{"formula": "monoclinic HfO₂", "sg": "P2₁/c, #14", "case": "pair made of an O monovacancy and a Zr-on-Hf substitution, oxygen site having 4 hafnium neighbours, mean distance 2.20 Å, excess of spin-up over spin-down worth 0 μB at charge 0 and 1 μB at charge -1", "xc": "HSE06", "remark": "such barriers missed their lab check, and real ones can be far lower", "classical electron capture barrier at charge 0 from the configuration coordinate diagram [eV]": 0.01, "Eb (Marcus), electron capture, q = 0 [eV]": 0.01}
{"formula": "4H-SiC", "case": "Si self-interstitial, N↑ − N↓ equivalent to 0 μB at q = +4 and 1 μB at q = +3, higher-lying local minimum at q = +4", "xc": "DD-r2SCAN", "remark": "one charge is never the lowest (negative U); an unsure charge correction; such barriers missed their lab check, and real ones can be far lower", "ΔEb for hole capture, q = +3 (classical, from potential energy curves along the configuration coordinate) [eV]": 0.05, "Marcus barrier for hole capture in charge state +3 [eV]": 0.05}
{"formula": "beta-Si₃N₄", "case": "Pt-on-Si substitution, M_tot = 0 μ_B at q = -2, M_tot = 1 μ_B at q = -3", "xc": "HISS", "remark": "the spin is unsure; such barriers missed their lab check, and real ones can be far lower", "classical electron capture barrier at charge -2 from the configuration coordinate diagram [eV]": 1.03, "Eb (Marcus), electron capture, q = -2 [eV]": 0.24, "Marcus barrier for hole capture in charge state -3 [eV]": 1.96}
{"formula": "diamond cubic Si", "sg": "Fd-3m", "case": "vacancy of Si, net spin 0 μB at charge 0 and 1 μB at charge -1", "xc": "HSE06", "remark": "the spin is unsure; from an extrapolated curve; such barriers missed their lab check, and real ones can be far lower", "classical electron capture barrier at charge 0 from the configuration coordinate diagram [eV]": 0.02}